First-principles data

Crystal; System; Functional; Remark; Enthalpy change from the free reactants at 298 K [kJ mol⁻¹]
reactant complex of the gas-phase protolysis TaH3Cp2 + HCOOH → TaH2(HCOO)Cp2 + H2; 2S+1 = 1; PBE0-D3(BJ)//ωB97X-D3(BJ); not checked against measurements; -40.8